- gaseous RuHCl, name: chlorohydridoruthenium: binary-encounter-Bethe (BEB) theory on Hartree-Fock orbitals with an ωB97M-V threshold (remark: not checked against measurements; Hartree-Fock's electronic state may differ from DFT's; a ground state's spin is unsure) total electron-impact ionization cross section at 70 eV 8.30 Å², total electron-impact ionization cross section at 100 eV 8.04 Å², total electron-impact ionization cross section at 200 eV 6.42 Å², total electron-impact ionization cross section at 500 eV 3.80 Å², total electron-impact ionization cross section at 1000 eV 2.32 Å²
- gaseous AlMe2Ph, name: dimethyl(phenyl)aluminium: binary-encounter-Bethe (BEB) theory on Hartree-Fock orbitals with an ωB97M-V threshold (remark: not checked against measurements) total electron-impact ionization cross section at 70 eV 21.6 Å², total electron-impact ionization cross section at 100 eV 20.7 Å², total electron-impact ionization cross section at 200 eV 16.2 Å², total electron-impact ionization cross section at 500 eV 9.36 Å², total electron-impact ionization cross section at 1000 eV 5.64 Å²
- gaseous B(vinyl)3, name: trivinylborane: binary-encounter-Bethe (BEB) theory on Hartree-Fock orbitals with an ωB97M-V threshold (remark: not checked against measurements) total electron-impact ionization cross section at 70 eV 16.2 Å², total electron-impact ionization cross section at 100 eV 15.7 Å², total electron-impact ionization cross section at 200 eV 12.3 Å², total electron-impact ionization cross section at 500 eV 7.14 Å², total electron-impact ionization cross section at 1000 eV 4.31 Å²
- gaseous Me-amd, name: the neutral radical of the N,N'-dimethylacetamidinato ligand: binary-encounter-Bethe (BEB) theory on Hartree-Fock orbitals with an ωB97M-V threshold (remark: not checked against measurements) total electron-impact ionization cross section at 70 eV 13.4 Å², total electron-impact ionization cross section at 100 eV 13.2 Å², total electron-impact ionization cross section at 200 eV 10.7 Å², total electron-impact ionization cross section at 500 eV 6.37 Å², total electron-impact ionization cross section at 1000 eV 3.88 Å²
- gaseous GeI4, name: germanium tetraiodide: binary-encounter-Bethe (BEB) theory on Hartree-Fock orbitals with an ωB97M-V threshold (remark: not checked against measurements) total electron-impact ionization cross section at 70 eV 23.1 Å², total electron-impact ionization cross section at 100 eV 21.0 Å², total electron-impact ionization cross section at 200 eV 15.1 Å², total electron-impact ionization cross section at 500 eV 8.20 Å², total electron-impact ionization cross section at 1000 eV 4.82 Å²
- gaseous 4-CF3C6H4NH2, name: 4-(trifluoromethyl)aniline: binary-encounter-Bethe (BEB) theory on Hartree-Fock orbitals with an ωB97M-V threshold (remark: not checked against measurements) total electron-impact ionization cross section at 70 eV 17.3 Å², total electron-impact ionization cross section at 100 eV 17.6 Å², total electron-impact ionization cross section at 200 eV 14.8 Å², total electron-impact ionization cross section at 500 eV 9.17 Å², total electron-impact ionization cross section at 1000 eV 5.69 Å²
- gaseous SFCl, name: chlorofluorosulfur: binary-encounter-Bethe (BEB) theory on Hartree-Fock orbitals with an ωB97M-V threshold (remark: not checked against measurements) total electron-impact ionization cross section at 70 eV 6.96 Å², total electron-impact ionization cross section at 100 eV 6.88 Å², total electron-impact ionization cross section at 200 eV 5.59 Å², total electron-impact ionization cross section at 500 eV 3.34 Å², total electron-impact ionization cross section at 1000 eV 2.04 Å²
- gaseous TiCl3(NHMe), name: trichloro(methylamido)titanium: binary-encounter-Bethe (BEB) theory on Hartree-Fock orbitals with an ωB97M-V threshold (remark: not checked against measurements; Hartree-Fock's electronic state may differ from DFT's) total electron-impact ionization cross section at 70 eV 16.7 Å², total electron-impact ionization cross section at 100 eV 16.3 Å², total electron-impact ionization cross section at 200 eV 13.0 Å², total electron-impact ionization cross section at 500 eV 7.61 Å², total electron-impact ionization cross section at 1000 eV 4.61 Å²
- gaseous InCl(OH), name: chloro(hydroxo)indium: binary-encounter-Bethe (BEB) theory on Hartree-Fock orbitals with an ωB97M-V threshold (remark: not checked against measurements) total electron-impact ionization cross section at 70 eV 8.69 Å², total electron-impact ionization cross section at 100 eV 8.60 Å², total electron-impact ionization cross section at 200 eV 7.12 Å², total electron-impact ionization cross section at 500 eV 4.38 Å², total electron-impact ionization cross section at 1000 eV 2.72 Å²
- gaseous TeOCl, name: chlorooxotellurium: binary-encounter-Bethe (BEB) theory on Hartree-Fock orbitals with an ωB97M-V threshold (remark: not checked against measurements) total electron-impact ionization cross section at 70 eV 8.54 Å², total electron-impact ionization cross section at 100 eV 8.23 Å², total electron-impact ionization cross section at 200 eV 6.43 Å², total electron-impact ionization cross section at 500 eV 3.73 Å², total electron-impact ionization cross section at 1000 eV 2.25 Å²
- gaseous HNiPr2, name: diisopropylamine: binary-encounter-Bethe (BEB) theory on Hartree-Fock orbitals with an ωB97M-V threshold (remark: not checked against measurements) total electron-impact ionization cross section at 70 eV 18.4 Å², total electron-impact ionization cross section at 100 eV 18.0 Å², total electron-impact ionization cross section at 200 eV 14.3 Å², total electron-impact ionization cross section at 500 eV 8.40 Å², total electron-impact ionization cross section at 1000 eV 5.09 Å²
- gaseous AgMe, name: methylsilver: binary-encounter-Bethe (BEB) theory on Hartree-Fock orbitals with an ωB97M-V threshold (remark: not checked against measurements; Hartree-Fock's electronic state may differ from DFT's) total electron-impact ionization cross section at 70 eV 8.41 Å², total electron-impact ionization cross section at 100 eV 8.31 Å², total electron-impact ionization cross section at 200 eV 6.88 Å², total electron-impact ionization cross section at 500 eV 4.22 Å², total electron-impact ionization cross section at 1000 eV 2.61 Å²
- gaseous GaH2(OtBu), name: (tert-butoxo)dihydridogallium: binary-encounter-Bethe (BEB) theory on Hartree-Fock orbitals with an ωB97M-V threshold (remark: not checked against measurements) total electron-impact ionization cross section at 70 eV 15.4 Å², total electron-impact ionization cross section at 100 eV 15.2 Å², total electron-impact ionization cross section at 200 eV 12.4 Å², total electron-impact ionization cross section at 500 eV 7.54 Å², total electron-impact ionization cross section at 1000 eV 4.67 Å²
- gaseous InCl2, name: indium dichloride: binary-encounter-Bethe (BEB) theory on Hartree-Fock orbitals with an ωB97M-V threshold (remark: not checked against measurements) total electron-impact ionization cross section at 70 eV 10.1 Å², total electron-impact ionization cross section at 100 eV 9.73 Å², total electron-impact ionization cross section at 200 eV 7.75 Å², total electron-impact ionization cross section at 500 eV 4.63 Å², total electron-impact ionization cross section at 1000 eV 2.84 Å²
- gaseous Me2C=CH2, name: isobutene: binary-encounter-Bethe (BEB) theory on Hartree-Fock orbitals with an ωB97M-V threshold (remark: not checked against measurements) total electron-impact ionization cross section at 70 eV 10.2 Å², total electron-impact ionization cross section at 100 eV 9.95 Å², total electron-impact ionization cross section at 200 eV 7.87 Å², total electron-impact ionization cross section at 500 eV 4.59 Å², total electron-impact ionization cross section at 1000 eV 2.78 Å²
- gaseous Rh(SiH3)(CO), name: carbonyl(silyl)rhodium: binary-encounter-Bethe (BEB) theory on Hartree-Fock orbitals with an ωB97M-V threshold (remark: not checked against measurements; Hartree-Fock's electronic state may differ from DFT's) total electron-impact ionization cross section at 70 eV 12.9 Å², total electron-impact ionization cross section at 100 eV 12.6 Å², total electron-impact ionization cross section at 200 eV 10.2 Å², total electron-impact ionization cross section at 500 eV 6.10 Å², total electron-impact ionization cross section at 1000 eV 3.73 Å²
- gaseous Pd(OH)2, name: dihydroxopalladium: binary-encounter-Bethe (BEB) theory on Hartree-Fock orbitals with an ωB97M-V threshold (remark: not checked against measurements; its ionization threshold is unsure; Hartree-Fock's electronic state may differ from DFT's) total electron-impact ionization cross section at 70 eV 7.92 Å², total electron-impact ionization cross section at 100 eV 8.15 Å², total electron-impact ionization cross section at 200 eV 7.10 Å², total electron-impact ionization cross section at 500 eV 4.51 Å², total electron-impact ionization cross section at 1000 eV 2.83 Å²
- gaseous TaCl4(NEt2), name: tetrachloro(diethylamido)tantalum: binary-encounter-Bethe (BEB) theory on Hartree-Fock orbitals with an ωB97M-V threshold (remark: not checked against measurements; Hartree-Fock's electronic state may differ from DFT's) total electron-impact ionization cross section at 70 eV 27.6 Å², total electron-impact ionization cross section at 100 eV 26.9 Å², total electron-impact ionization cross section at 200 eV 21.3 Å², total electron-impact ionization cross section at 500 eV 12.4 Å², total electron-impact ionization cross section at 1000 eV 7.53 Å²